Computed values

r2SCAN+SOC run on La8Al2Ge (C2/m, #12), (001) slab, 6.7 Å film finished: work function = 3.05 eV
vdW-DF3-opt1 run on BaCuAlSi2 (I-4m2), (100) surface, 6.5 Å film finished: work function = 3.76 eV
DFT (r2SCAN) run on Zr5AgIn4 (P4/mmm), (110) surface, 8.8 Å film finished: work function = 3.89 eV
r2SCAN+D3(BJ)-ATM run on Ru6Al5P (Immm, #71), (001) slab, 12.5 Å film finished: work function = 4.73 eV
DFT (r2SCAN) run on La2Ni3Si2 (C2/m, #12), (110) slab, 10.4 Å film finished: work function = 2.96 eV
DFT (r2SCAN) run on MnBSi (P21/m), (010) surface, 5.7 Å film (remark: doubtful) finished: work function = 4.58 eV
hybrid DFT (HSE06) run on UPt3 (P63/mmc), (0001) surface, 7.4 Å film (remark: doubtful) finished: work function = 4.52 eV
DFT-PBEsol run on La5Ag3 (P4/mmm, #123), (110) slab, 5.3 Å film finished: work function = 2.95 eV
hybrid DFT (HSE06) run on Fe3Co2Pt4Ni (Pmm2, #25), (110) slab, 8.6 Å film finished: work function = 4.77 eV
hybrid DFT (HSE06) run on CoNiSi (Pnma, #62), (110) slab, 4.4 Å film (remark: doubtful) finished: work function = 4.78 eV
hybrid DFT (HSE06) run on Y3Ag8, (001) film, about 11 Å thick ({210} on the underlying cubic axes), with Cu for the outermost Ag finished: work function = 3.56 eV
HSE12s run on V2MoGe6 (C222), (001) surface, 19.7 Å film (remark: doubtful) finished: work function = 4.67 eV